Simulation summary

tetragonal V-Ru compound V₅Ru (P4/mmm) | SevenNet-0 (machine-learned potential) | C44: 21.99 GPa | ν_VRH: 0.424 | speed of sound (longitudinal, polycrystalline): 5.779 km/s | transverse acoustic velocity vT in polycrystalline form: 2.100 km/s | Debye temperature ΘD from the average sound velocity: 298.4 K
orthorhombic MoRe₂B₄ (molybdenum rhenium boride) (Immm), same cell size and shape as MoMn₂B₄ | PBEsol | calculated band gap: 0.00 eV
hexagonal Ce-V compound CeV₂ (P6/mmm) | PBEsol | average DOS within approximately ±0.2 eV of the Fermi level: 1.812 states/eV per atom | Fermi-surface average of vF: 2.298 10⁵ m/s | C11: 149.3 GPa | C12: 107.6 GPa | C13: 67.60 GPa | C33: 114.6 GPa
rhombohedral Hf-Cr-Mn compound Hf₂CrMn₃ (R-3m) | MS0 (remark: doubtful) | average DOS within approximately ±0.2 eV of the Fermi level: 0.659 states/eV per atom | degree of spin polarisation around EF: 4.04 % | maximum atom-resolved spin moment: 1.973 μB
tetragonal Ni-Au-Al compound NiAu₆Al (P4/mmm) | MACE-MPA-0 (machine-learned potential) | K0: 136 GPa
monoclinic Li₂HgSiS₃Se (Cm), ordering with Cm symmetry, 50% of pairs unlike | r2SCAN | ΔEf: -0.95 eV atom⁻¹
LiLa2AuO2Te2 (P-4m2) | RS-DDH | calculated band gap: 2.10 eV
trigonal Ba₂NiLi₃Si₂ (barium nickel lithium silicide) (P3m1) | r2SCAN | K0: 39 GPa
orthorhombic InB₃N₂P₂ (Pmm2), under biaxial strain of -1.5% in the (010) plane | r²SCAN+rVV10 | reflectivity at 589 nm: 31.94 % | refractive index at a wavelength of 589 nm: 3.115 | 589 nm extinction coefficient: 1.173 | refractive index at a wavelength of 193 nm: 2.119 | 193 nm extinction coefficient: 0.731
B2 RhIn, under biaxial strain of +0.5% in the (110) plane | LDA | average DOS within approximately ±0.2 eV of the Fermi level: 0.636 states/eV per atom | Fermi-surface average of vF: 3.659 10⁵ m/s
hexagonal Rb-Pb-Bi compound RbPbBi (P6₃mc) | LDA | C33: 31.96 GPa | C44: 15.71 GPa | ν_VRH: 0.290 | speed of sound (longitudinal, polycrystalline): 2.389 km/s | transverse acoustic velocity vT in polycrystalline form: 1.298 km/s | Debye temperature ΘD from the average sound velocity: 126.6 K
monoclinic CuSn₂Sb₃ (copper tin antimonide) (Cm), under biaxial strain of +1% in the (001) plane | HSE06 | average DOS within approximately ±0.4 eV of the Fermi level: 0.134 states/eV per atom
cubic Ge₂TiSnO₆ (Fm-3m) | SevenNet-0 (machine-learned potential) (remark: without LO-TO splitting) | highest phonon wavenumber at q = 0 (without LO–TO splitting): 905 cm^-1
La2NiSn (Pnma) | MACE-MPA-0 (machine-learned potential) | ΔEf: -0.62 eV atom⁻¹
orthorhombic HfSnMgN (hafnium tin magnesium nitride) (Cmcm), same cell size and shape as HfSnZnN | LDA | average DOS within approximately ±0.2 eV of the Fermi level: 0.350 states/eV per atom
tetragonal Sr₄ZnCdSi₄O₂S₁₂ (P-4), ε = +3% along [100], all other strain components zero | MACE-MPA-0 (machine-learned potential) | energy difference ΔE with respect to the unstrained lattice: 4.658 meV atom⁻¹ | uniaxial stress (tension positive): 2.070 GPa
HfW2 (P63/mmc) | SevenNet-0 (machine-learned potential) | Hill-averaged shear modulus GH: 51.55 GPa | VRH-averaged elastic modulus E: 143.6 GPa | C11: 295.9 GPa | C12: 188.2 GPa | C13: 186.2 GPa | C33: 305.6 GPa
SrPbMgH6 (P3m1) | TM | absorption edge at α = 10 μm⁻¹: 3.009 eV | reflectivity at 589 nm: 24.84 % | refractive index at a wavelength of 589 nm: 2.988 | 589 nm extinction coefficient: 0.000 | refractive index at a wavelength of 193 nm: 1.536 | 193 nm extinction coefficient: 1.703
tetragonal Mn-Fe-Co compound Mn₂Fe₃Co₅ (P4/mmm), P = 6 GPa | PBEsol | mean atomic volume: 10.0 Å³/atom
L10 NiPt (P4/mmm) | r2SCAN | mean atomic volume: 13.1 Å³/atom
monoclinic ZnPbHg₆Se₈ (zinc lead mercury selenide) (Pm) | HSE06 | calculated Eg (direct): 0.975 eV
SrTlB2O6 (R-3) | AM05 | average DOS within approximately ±0.2 eV of the Fermi level: 0.489 states/eV per atom
monoclinic Ag₃LaGa₂O₆ (silver lanthanum gallium oxide) (C2/m), under uniaxial strain of -2% in the [100] direction | HSE06 | calculated Eg (direct): 2.281 eV | energy difference ΔE with respect to the unstrained lattice: 2.657 meV atom⁻¹ | uniaxial stress (tension positive): -3.020 GPa
hexagonal Rb₄KNaSb₂ (rubidium potassium sodium antimonide) (P-6m2) | PBEsol | ΔEf: -0.39 eV atom⁻¹
trigonal AlAsSiS (P3m1) | LAK | hole effective mass mh* harmonically averaged over directions: 0.575 m0 | median energy of optical excitations: 5.537 eV
Ca2MnSe3 (Cmcm), no spin | BLYP | calculated band gap: 0.00 eV
cubic Y₄As₃P (Pm-3m), same cell size and shape as Pu₄As₃P | PBEsol | mean distance to the closest neighbouring atom: 2.859 Å | average nearest-neighbor distance at the 6-coordinate Y site: 2.859 Å
Ga2SnSi3O11 (P1) | r²SCAN+D3(BJ) | electron effective mass m*: 0.59 m0
trigonal Hf₃Br₂Cl₄ (P3m1) | GLLB-SC | calculated band gap: 1.21 eV
monoclinic Al₃Se₂S (C2/c) | PET-MAD-S 1.6 (machine-learned potential) | mean atomic volume: 18.7 Å³/atom
bixbyite-type Ni₂O₃ | HSE06 | maximum atom-resolved spin moment: 1.217 μB
tetragonal Ir-Hg-Ga compound Ir₂HgGa (P4₂/mmc) | AM05 | average DOS within approximately ±0.4 eV of the Fermi level: 0.508 states/eV per atom